Within VASP (PBEsol), H in Pd with 100 ppm vacancies at 25 °C is found to have a migration barrier height of 0.318 eV, a binding energy of the trap of 0.182 eV, a log10 of the effective Sieverts' constant in mol m⁻³ Pa^−0.5 of 5.21 and a log₁₀[Φ/(mol m⁻¹ s⁻¹ Pa^(−1/2))] of -6.898. the NbIBr(100) surface (F4̄3m, no. 216) was studied in HSE06, with the vacuum from r²SCAN, where its E_vac − E_VBM (HSE06) equals 4.91 eV and its HSE06 electron affinity equals 2.82 eV. Within r2SCAN, ScBaKGe₂O₇ (Cc, no. 9) is found to have a net spin moment of 0.00 μ_B/atom. the HKMG stack (TiN gate, 1.9 nm HfO₂ HK, 0.7 nm SiO₂ IL, contact plane containing 4 Ga, O plane containing 3 N) was studied in our DFT code (LDA), where its gate-source threshold voltage equals 0.357 V, its common logarithm of the gate leakage current per unit area equals -4.63 A/cm², its effective metal work function equals 4.56 eV and its interfacial work of separation equals 5.67 J m⁻². Pt₇AgO₁₆ (P1̄, no. 2) was studied in r2SCAN, where its density equals 11.02 g/cc, its energy relative to the most stable decomposition products equals 38 meV per atom, its cohesive energy per atom equals 4.17 eV/atom and its DOS(EF) equals 0.16 per eV per atom. Within r²SCAN+rVV10, Ag₂Ni₃Ge (P3̄, no. 147) is found to have an average volume per atom of 13.2 Å³/atom. Within our DFT code (r²SCAN), Cu₂O (dopant: Li, doping density: 10^16.1/cm³, growth: 890 °C at anion share 1) is found to have an acceptor level above the valence band maximum of 0.145 eV and a log10 of the number of compensating elementary charges per cm³ of 16.17. Experiment gives CdSO4 (Pmn21) a density of 4.691 g/cm³ (given as specific gravity). Within r2SCAN, CdSO₄ (anhydrous cadmium sulfate) (I4₁/amd, no. 141) is found to have a density of 4.77 g/cc, an energy relative to the most stable decomposition products of 39 meV per atom and a cohesive energy per atom of 4.06 eV/atom.